Simulation summary

C<sub>14</sub>H<sub>14</sub>N<sub>4</sub>O<sub>4</sub> (P-1, no. 2), ε<sub>biax</sub> = +3% in the (001) plane by r2SCAN+rVV10 -> E<sub>strained</sub> − E<sub>unstrained</sub> 0.895 meV/atom, mean in-plane normal stress in the tension-positive convention 0.469 GPa
MgZnGeSiAs4 (I-4), -1.2% uniaxial strain along [110] by DFT (r2SCAN) -> E<sub>strained</sub> − E<sub>unstrained</sub> 0.988 meV/atom, axial stress under uniaxial loading (tensile positive) -1.152 GPa
NaBaCoH<sub>6</sub> (sodium barium cobalt hydride) (F-43m, no. 216), +2.25% [110]/[001] shear strain by DFT (r2SCAN) -> E<sub>strained</sub> − E<sub>unstrained</sub> 0.184 meV/atom, τ<sub>shear</sub> 0.317 GPa
Mn-Co-Pt compound MnCo<sub>4</sub>Pt (P2/m, no. 10), uniaxial strain ∥ [100]: +3% by MACE-MPA-0 (machine-learned potential) -> E<sub>strained</sub> − E<sub>unstrained</sub> 9.338 meV/atom, axial stress under uniaxial loading (tensile positive) 7.901 GPa
V3Ni (Pm-3n), -3% uniaxial strain along [111] by MEAM (force field) -> E<sub>strained</sub> − E<sub>unstrained</sub> 2.938 meV/atom, axial stress under uniaxial loading (tensile positive) -2.241 GPa
HfZr<sub>2</sub>TiO<sub>8</sub> (hafnium zirconium titanium oxide) (C222, no. 21), (010) in-plane biaxial strain of +3%, no out-of-plane cell relaxation by DFT (PBEsol) -> E<sub>strained</sub> − E<sub>unstrained</sub> 30.81 meV/atom, mean in-plane normal stress in the tension-positive convention 11.78 GPa
Sn4S6SeTe (R3m), +3.6% shear strain between [11-20] and [0001] by DFT (r2SCAN) -> E<sub>strained</sub> − E<sub>unstrained</sub> 2.697 meV/atom, τ<sub>shear</sub> 0.941 GPa
rhombohedral BiAlO<sub>3</sub>, uniaxial strain ∥ [11-20]: -2.4% by DFT (r2SCAN) -> E<sub>strained</sub> − E<sub>unstrained</sub> 4.702 meV/atom, axial stress under uniaxial loading (tensile positive) -5.620 GPa